DFT results

Within HSE06 hybrid DFT, CrB-type yttrium monosilicide is found to have a N(E) within ~0.4 eV of EF of 0.406 states/eV per atom.